{"compound": "cubic thallous hexafluorophosphate", "space_group": "Pa-3, #205", "method": "r²SCAN", "electronic permittivity by r2SCAN": 2.20}
{"compound": "monoclinic HgBaO2", "space_group": "C2/m, #12", "method": "r²SCAN", "electronic permittivity by r2SCAN": 3.79}